DFT results

At the HSE level, K2Cd3Ge2S8 (C2, no. 5) shows a calculated band gap of 2.8 eV.
At the r²SCAN level, Ba2Pd4ZnGe3 (P-4m2, no. 115) shows an electrons per atom (filled shells, Ge 4s) of 1.6, a band centre from the Fermi level (filled shells, Ge 4s) of -8.52 eV, an electrons per atom (filled shells, Ge 4p) of 3.1 and a band centre from the Fermi level (filled shells, Ge 4p) of -2.75 eV.
At the r²SCAN level, La3In5 (Cmcm, no. 63) shows a formation energy of -0.7 eV/atom.
According to r²SCAN, YPtSi3 (I4mm, no. 107) has an interband ε2 (3 eV) of 19 and an interband ε2 (5 eV) of 8.2.
According to r²SCAN, LiTb5Sn3 (P63/mcm, no. 193) has an interband ε2 (0.5 eV) of 29, an interband ε2 (0.75 eV) of 19, an interband ε2 (1 eV) of 19, an interband ε2 (1.25 eV) of 18, an interband ε2 (1.5 eV) of 19 and an interband ε2 (2 eV) of 16.
At the r²SCAN level, Y3IrAu2 (P4/mmm) shows a volume of 22 Å³/atom.
According to r²SCAN, D022 VNi3 (I4/mmm) has a bulk modulus of 241 GPa.
According to r²SCAN, BaPd6Sn4 (P-6m2, no. 187) has a volume of 20 Å³/atom.
According to r²SCAN, LiLa4AuO8 (Cmmm, no. 65) has a mean Bader basin volume (Li) of 3.6 Å³, a mean Bader basin volume (La) of 18.2 Å³, a mean Bader basin volume (Au) of 18.0 Å³ and a mean Bader basin volume (O) of 14.0 Å³.
According to r²SCAN, MnRhZn2 (I4/mmm) has a permittivity at 633 nm (ε1) of 6.6 and a permittivity at 633 nm (ε2) of 19.
According to r²SCAN, Zr5InBi3 (P63/mcm, no. 193) has a mean Bader basin volume (Zr) of 17.9 Å³, a mean Bader basin volume (In) of 24.7 Å³ and a mean Bader basin volume (Bi) of 31.3 Å³.
At the r2SCAN+U level, Ca3NiMnO6 (R-3c) shows an effective density of valence states at 300 K of 4.5e+20 per cm³, a distance to the next valence band of its spin of 0.00 eV and a distance to the valence top of the other spin of 0.03 eV.
At the r²SCAN level, CuZn2Ga6 (R3) shows a volume of 17 Å³/atom.
According to r²SCAN, Hf3Ti3GeSi2 (P-62m, no. 189) has a shear modulus of 95.1 GPa, a Young's modulus of 235 GPa, a Poisson ratio of 0.24, a density of 8.62 g/cm³, a hydrostatic bulk modulus of 149 GPa and a universal anisotropy index of 0.36.
According to r2SCAN+rVV10, NiPtBi (P-3m1, no. 164) has a colour CIELAB (L*) of 82, a colour CIELAB (a*) of -1, a colour CIELAB (b*) of 1 and a colour CIELAB (C*) of 1.
According to r2SCAN+rVV10, Na3TaSe2S2 (Fmm2, no. 42) has a volume of 24 Å³/atom.